Task: estimate the r2SCAN result for CsICl (I4/mmm).
Answer: net magnetic moment μ 0.00 μ_B/atom